Relaxed structures from a DFT study of atomic O adsorbed on Si-terminated PtSi(011) (axes b < a < c) precovered with 15.8 Si per nm²

They can include metastable forms and reference structures, such as a clean host or a free molecule. Learned potentials proposed many of the starting structures, and made any amorphous part.

A slab (OPt48Si73), relaxed in rev-vdW-DF2 with the first 48 atoms held:
122
Lattice="13.2958 0 0 -5.9615 11.8844 0 0 0 25" pbc="T T F"
Si 6.135 1.099 6
Si 12.101 1.52 6
Si 1.321 4.07 6
Si 7.286 4.491 6
Si -3.494 7.041 6
Si 2.472 7.462 6
Si 4.988 10.012 6
Si -2.342 10.433 6
Pt 3.877 0.831 6.859
Pt 8.06 2.352 6.859
Pt -0.938 3.802 6.859
Pt 3.245 5.323 6.859
Pt 7.544 6.773 6.859
Pt -1.569 8.294 6.859
Pt 2.729 9.744 6.859
Pt 6.912 11.265 6.859
Pt 10.164 0.376 7.21
Pt 1.167 1.826 7.21
Pt 5.35 3.347 7.21
Pt 9.648 4.797 7.21
Pt 0.535 6.318 7.21
Pt 4.834 7.768 7.21
Pt -4.279 9.289 7.21
Pt 0.019 10.739 7.21
Si 7.906 0.108 8.069
Si 10.422 2.658 8.069
Si 3.091 3.079 8.069
Si 5.607 5.629 8.069
Si -1.723 6.051 8.069
Si 0.793 8.601 8.069
Si 6.758 9.022 8.069
Si -4.021 11.572 8.069
Si 4.608 0.151 9.099
Si 7.124 2.701 9.099
Si -0.206 3.122 9.099
Si 2.31 5.672 9.099
Si 8.275 6.093 9.099
Si -2.505 8.643 9.099
Si 3.461 9.065 9.099
Si 5.977 11.615 9.099
Pt 0.567 0.984 9.958
Pt 4.866 2.433 9.958
Pt 9.049 3.955 9.958
Pt 0.051 5.405 9.958
Pt 4.234 6.926 9.958
Pt 8.533 8.376 9.958
Pt -0.58 9.897 9.958
Pt 3.719 11.347 9.958
Pt 6.957 0.443 10.27
Pt 11.155 1.957 10.281
Pt 2.111 3.394 10.276
Pt 6.348 4.921 10.298
Pt -2.701 6.369 10.287
Pt 1.511 7.891 10.335
Pt -3.31 10.872 10.296
Pt 5.831 9.366 10.364
Si 4.074 4.646 11.048
Si 2.903 1.281 11.124
Si 8.891 1.695 11.107
Si -1.913 4.252 11.101
Si 6.578 7.208 11.142
Si -0.75 7.636 11.102
Si 1.777 10.191 11.137
Si 7.735 10.635 11.245
Si -0.382 1.267 12.209
Si 0.736 4.736 12.247
Si 3.267 7.199 12.223
Si 9.259 7.61 12.192
Si -1.543 10.225 12.196
Si 4.444 10.544 12.2
Si 5.602 1.795 12.269
Si 8.025 4.272 12.264
Pt 10.617 0.925 12.967
Pt -3.88 9.872 13.014
Pt 0.436 11.482 13.003
Pt 1.526 2.583 13.052
Pt 10.047 5.509 13.117
Pt 5.241 8.424 13.143
Pt 3.137 4.94 13.244
Pt 3.596 0.481 13.297
Pt 8.023 2 13.348
Pt -1.201 3.448 13.279
Pt 1.013 6.972 13.264
Pt -1.709 7.998 13.277
Pt 2.541 9.378 13.326
Pt 7.322 6.426 13.357
Pt 6.762 10.984 13.616
Pt 5.967 3.804 13.763
Si 3.781 2.771 14.189
Si 9.876 3.269 14.22
Si -0.993 5.784 14.183
Si 4.983 6.124 14.203
Si 7.599 8.739 14.221
Si 0.246 9.262 14.159
Si 2.732 11.678 14.173
Si 1.289 0.501 14.379
Si 5.446 0.111 15.219
Si 11.23 0.252 15.403
Si 4.441 8.526 15.519
Si -3.401 9.466 15.479
Si 0.962 2.801 15.566
Si 11.921 2.484 15.691
Si 10.072 5.528 15.679
Si 1.116 6.507 15.717
Si 2.707 4.805 15.774
Si 7.998 6.601 15.8
Si -2.814 11.682 15.798
Si 5.986 2.444 15.855
Si -1.468 8.277 15.887
Si 8.279 1.905 16.012
Si 2.244 9.289 16.001
Si 6.198 10.02 16.006
Si 6.32 5.001 16.069
Si 0.03 10.067 16.516
Si 3.185 11.629 16.521
Si 3.701 2.784 16.612
Si 4.438 6.37 16.594
O 1.737 7.763 16.615
Si -1.079 6.061 16.698
Si 9.99 3.414 16.756
Si 8.066 8.751 16.778
Si 1.969 1.289 17.228

A slab (OPt48Si73), relaxed in rev-vdW-DF2 with the first 48 atoms held:
122
Lattice="13.2958 0 0 -5.9615 11.8844 0 0 0 25" pbc="T T F"
Si 6.135 1.099 6
Si 12.101 1.52 6
Si 1.321 4.07 6
Si 7.286 4.491 6
Si -3.494 7.041 6
Si 2.472 7.462 6
Si 4.988 10.012 6
Si -2.342 10.433 6
Pt 3.877 0.831 6.859
Pt 8.06 2.352 6.859
Pt -0.938 3.802 6.859
Pt 3.245 5.323 6.859
Pt 7.544 6.773 6.859
Pt -1.569 8.294 6.859
Pt 2.729 9.744 6.859
Pt 6.912 11.265 6.859
Pt 10.164 0.376 7.21
Pt 1.167 1.826 7.21
Pt 5.35 3.347 7.21
Pt 9.648 4.797 7.21
Pt 0.535 6.318 7.21
Pt 4.834 7.768 7.21
Pt -4.279 9.289 7.21
Pt 0.019 10.739 7.21
Si 7.906 0.108 8.069
Si 10.422 2.658 8.069
Si 3.091 3.079 8.069
Si 5.607 5.629 8.069
Si -1.723 6.051 8.069
Si 0.793 8.601 8.069
Si 6.758 9.022 8.069
Si -4.021 11.572 8.069
Si 4.608 0.151 9.099
Si 7.124 2.701 9.099
Si -0.206 3.122 9.099
Si 2.31 5.672 9.099
Si 8.275 6.093 9.099
Si -2.505 8.643 9.099
Si 3.461 9.065 9.099
Si 5.977 11.615 9.099
Pt 0.567 0.984 9.958
Pt 4.866 2.433 9.958
Pt 9.049 3.955 9.958
Pt 0.051 5.405 9.958
Pt 4.234 6.926 9.958
Pt 8.533 8.376 9.958
Pt -0.58 9.897 9.958
Pt 3.719 11.347 9.958
Pt 6.951 0.447 10.298
Pt 11.152 1.949 10.295
Pt 2.108 3.393 10.279
Pt 6.349 4.929 10.316
Pt -2.694 6.365 10.29
Pt 1.535 7.886 10.304
Pt -3.32 10.867 10.301
Pt 5.833 9.372 10.383
Si -0.722 7.616 11.013
Si 2.901 1.28 11.111
Si 8.897 1.693 11.123
Si -1.915 4.241 11.134
Si 4.074 4.646 11.052
Si 1.761 10.203 11.109
Si 6.577 7.216 11.169
Si 7.741 10.637 11.268
Si -0.371 1.27 12.237
Si 0.748 4.686 12.215
Si 3.295 7.225 12.216
Si 9.199 7.626 12.194
Si -1.548 10.232 12.188
Si 4.418 10.565 12.217
Si 5.611 1.786 12.26
Si 8.05 4.285 12.257
Pt 10.633 0.925 13.043
Pt 1.559 2.586 13.081
Pt 10.036 5.485 13.114
Pt 0.984 6.945 13.101
Pt -1.775 7.912 13.08
Pt -3.846 9.896 13.063
Pt 0.405 11.485 13.093
Pt 3.146 4.974 13.248
Pt 5.22 8.478 13.183
Pt 3.607 0.512 13.28
Pt 8.022 2.012 13.35
Pt -1.155 3.452 13.334
Pt 2.457 9.383 13.293
Pt 7.321 6.467 13.415
Pt 5.962 3.864 13.64
Pt 6.804 10.998 13.662
Si 0.088 9.171 14.086
Si 3.81 2.793 14.181
Si 9.897 3.281 14.216
Si -0.948 5.811 14.172
Si 4.959 6.192 14.225
Si 7.632 8.768 14.246
Si 2.706 11.677 14.212
Si 1.365 0.49 14.41
Si 5.606 0.226 15.309
Si 11.26 0.268 15.465
Si -3.177 9.494 15.495
Si 1.06 2.797 15.619
Si 1.124 6.565 15.633
Si 4.535 8.449 15.62
Si 12.004 2.51 15.71
Si 10.269 5.67 15.691
Si 2.203 8.722 15.707
Si 6.065 2.596 15.804
Si 2.738 4.884 15.769
Si 8.159 6.685 15.832
Si -2.639 11.733 15.822
Si 6.457 5.078 15.933
Si 8.359 2.123 16.014
Si 6.246 10.045 16.071
Si -1.059 8.674 16.22
Si 3.768 2.866 16.601
Si 0.949 10.511 16.616
Si 3.104 11.826 16.578
Si 4.56 6.316 16.659
Si 10.123 3.554 16.756
Si -0.961 6.349 16.791
Si 8.209 8.84 16.782
Si 2.106 1.304 17.263
O -0.275 9.63 17.405

A slab (OPt48Si73), relaxed in rev-vdW-DF2 with the first 48 atoms held:
122
Lattice="13.2958 0 0 -5.9615 11.8844 0 0 0 25" pbc="T T F"
Si 6.135 1.099 6
Si 12.101 1.52 6
Si 1.321 4.07 6
Si 7.286 4.491 6
Si -3.494 7.041 6
Si 2.472 7.462 6
Si 4.988 10.012 6
Si -2.342 10.433 6
Pt 3.877 0.831 6.859
Pt 8.06 2.352 6.859
Pt -0.938 3.802 6.859
Pt 3.245 5.323 6.859
Pt 7.544 6.773 6.859
Pt -1.569 8.294 6.859
Pt 2.729 9.744 6.859
Pt 6.912 11.265 6.859
Pt 10.164 0.376 7.21
Pt 1.167 1.826 7.21
Pt 5.35 3.347 7.21
Pt 9.648 4.797 7.21
Pt 0.535 6.318 7.21
Pt 4.834 7.768 7.21
Pt -4.279 9.289 7.21
Pt 0.019 10.739 7.21
Si 7.906 0.108 8.069
Si 10.422 2.658 8.069
Si 3.091 3.079 8.069
Si 5.607 5.629 8.069
Si -1.723 6.051 8.069
Si 0.793 8.601 8.069
Si 6.758 9.022 8.069
Si -4.021 11.572 8.069
Si 4.608 0.151 9.099
Si 7.124 2.701 9.099
Si -0.206 3.122 9.099
Si 2.31 5.672 9.099
Si 8.275 6.093 9.099
Si -2.505 8.643 9.099
Si 3.461 9.065 9.099
Si 5.977 11.615 9.099
Pt 0.567 0.984 9.958
Pt 4.866 2.433 9.958
Pt 9.049 3.955 9.958
Pt 0.051 5.405 9.958
Pt 4.234 6.926 9.958
Pt 8.533 8.376 9.958
Pt -0.58 9.897 9.958
Pt 3.719 11.347 9.958
Pt 6.962 0.456 10.307
Pt 11.16 1.963 10.283
Pt 2.121 3.412 10.314
Pt 6.351 4.936 10.292
Pt -2.676 6.374 10.312
Pt 1.506 7.907 10.304
Pt -3.308 10.854 10.283
Pt 5.829 9.363 10.38
Si 2.879 1.28 11.053
Si -1.897 4.248 11.142
Si 4.092 4.658 11.113
Si 1.76 10.206 11.113
Si 8.892 1.717 11.162
Si 6.594 7.216 11.19
Si -0.757 7.649 11.166
Si 7.738 10.632 11.235
Si 5.556 1.701 12.189
Si 8.12 4.301 12.248
Si 0.718 4.599 12.211
Si 3.27 7.206 12.19
Si 9.272 7.592 12.205
Si -1.515 10.231 12.204
Si 4.41 10.538 12.206
Si -0.35 1.26 12.272
Pt 10.588 0.931 12.941
Pt 5.814 3.96 13.03
Pt 0.94 6.856 12.988
Pt -3.867 9.855 13.002
Pt 0.456 11.518 13.076
Pt 3.574 0.461 13.171
Pt 1.546 2.564 13.246
Pt 10.093 5.527 13.152
Pt 5.209 8.438 13.183
Pt 3.096 4.989 13.312
Pt 2.464 9.331 13.26
Pt 7.936 2.083 13.42
Pt -1.179 3.4 13.359
Pt -1.645 8.071 13.419
Pt 7.316 6.455 13.462
Pt 6.77 10.958 13.572
Si 3.873 2.744 14.05
Si 9.86 3.274 14.246
Si -0.939 5.757 14.194
Si 4.951 6.195 14.219
Si 2.726 11.682 14.159
Si 7.651 8.753 14.251
Si 0.224 9.389 14.286
Si 1.416 0.367 14.43
Si 11.251 0.275 15.332
Si 6.484 2.936 15.423
Si 1.278 6.293 15.445
Si -3.225 9.494 15.464
Si 4.479 8.367 15.639
Si -2.34 11.646 15.629
Si 0.03 11.739 15.57
Si 11.966 2.499 15.693
Si 10.271 5.511 15.728
Si 2.132 8.507 15.712
Si 1.555 2.579 15.905
Si 2.904 4.636 15.853
Si 6.616 5.249 15.853
Si 8.308 6.784 15.892
Si -1.379 8.181 16.02
Si 6.181 10.014 15.97
Si 8.377 1.838 16.124
Si 4.339 2.67 16.355
Si 3.18 11.513 16.471
O 0.04 2.85 16.557
Si 10.055 3.392 16.747
Si -0.849 5.993 16.734
Si 4.618 6.224 16.699
Si 8.182 8.942 16.807
Si 0.367 9.674 16.759
Si 2.813 1.145 17.367

A slab (OPt48Si73), relaxed in rev-vdW-DF2 with the first 48 atoms held:
122
Lattice="13.2958 0 0 -5.9615 11.8844 0 0 0 25" pbc="T T F"
Si 6.135 1.099 6
Si 12.101 1.52 6
Si 1.321 4.07 6
Si 7.286 4.491 6
Si -3.494 7.041 6
Si 2.472 7.462 6
Si 4.988 10.012 6
Si -2.342 10.433 6
Pt 3.877 0.831 6.859
Pt 8.06 2.352 6.859
Pt -0.938 3.802 6.859
Pt 3.245 5.323 6.859
Pt 7.544 6.773 6.859
Pt -1.569 8.294 6.859
Pt 2.729 9.744 6.859
Pt 6.912 11.265 6.859
Pt 10.164 0.376 7.21
Pt 1.167 1.826 7.21
Pt 5.35 3.347 7.21
Pt 9.648 4.797 7.21
Pt 0.535 6.318 7.21
Pt 4.834 7.768 7.21
Pt -4.279 9.289 7.21
Pt 0.019 10.739 7.21
Si 7.906 0.108 8.069
Si 10.422 2.658 8.069
Si 3.091 3.079 8.069
Si 5.607 5.629 8.069
Si -1.723 6.051 8.069
Si 0.793 8.601 8.069
Si 6.758 9.022 8.069
Si -4.021 11.572 8.069
Si 4.608 0.151 9.099
Si 7.124 2.701 9.099
Si -0.206 3.122 9.099
Si 2.31 5.672 9.099
Si 8.275 6.093 9.099
Si -2.505 8.643 9.099
Si 3.461 9.065 9.099
Si 5.977 11.615 9.099
Pt 0.567 0.984 9.958
Pt 4.866 2.433 9.958
Pt 9.049 3.955 9.958
Pt 0.051 5.405 9.958
Pt 4.234 6.926 9.958
Pt 8.533 8.376 9.958
Pt -0.58 9.897 9.958
Pt 3.719 11.347 9.958
Pt 6.948 0.445 10.296
Pt 11.154 1.964 10.263
Pt 2.12 3.4 10.272
Pt 6.362 4.923 10.277
Pt -2.699 6.371 10.286
Pt 1.509 7.893 10.305
Pt -3.309 10.876 10.299
Pt 5.825 9.356 10.374
Si 2.922 1.286 11.123
Si 8.884 1.706 11.099
Si -1.924 4.255 11.121
Si 4.101 4.628 11.083
Si -0.763 7.644 11.134
Si 1.751 10.202 11.094
Si 6.571 7.196 11.163
Si 7.732 10.622 11.233
Si -0.373 1.251 12.2
Si 0.751 4.66 12.201
Si 3.309 7.152 12.232
Si 9.239 7.606 12.202
Si -1.553 10.267 12.2
Si 4.425 10.523 12.194
Si 5.597 1.854 12.326
Si 7.971 4.297 12.281
Pt 10.617 0.913 12.893
Pt 1.564 2.558 13.018
Pt 0.976 6.888 13.042
Pt -3.896 9.872 13.014
Pt 10.032 5.52 13.117
Pt 0.405 11.544 13.133
Pt 5.2 8.452 13.207
Pt 2.462 9.341 13.234
Pt 3.596 0.507 13.321
Pt 8.007 2.03 13.308
Pt -1.19 3.417 13.294
Pt 3.207 4.908 13.301
Pt -1.707 8.039 13.343
Pt 7.279 6.446 13.416
Pt 6.772 10.97 13.624
Pt 5.972 3.789 14.041
Si -0.986 5.769 14.145
Si 2.748 11.654 14.136
Si 9.898 3.253 14.232
Si 7.582 8.726 14.244
Si 0.208 9.307 14.154
Si 1.337 0.42 14.339
Si 5.003 6.127 14.285
Si 3.785 2.756 14.37
Si 11.295 0.264 15.291
Si 1.008 2.685 15.428
Si 5.634 0.023 15.459
Si 1.06 6.486 15.549
Si -3.336 9.409 15.452
Si 4.446 8.482 15.608
Si 12.014 2.476 15.699
Si 10.136 5.481 15.676
Si 2.754 4.956 15.806
Si 7.985 6.415 15.827
Si 2.082 8.675 15.753
Si -2.66 11.622 15.781
Si 6.456 2.302 15.867
Si 8.692 1.807 16.047
Si -1.399 8.289 15.968
Si 6.23 10.03 16.106
Si 6.249 4.864 16.256
Si 3.338 11.454 16.422
Si 3.069 2.761 16.703
Si -1.022 6.084 16.736
Si 4.49 6.367 16.718
Si 8.106 8.637 16.71
Si 0.268 9.893 16.683
Si 10.206 3.436 16.879
Si 1.57 0.832 16.985
O 6.125 3.418 17.131
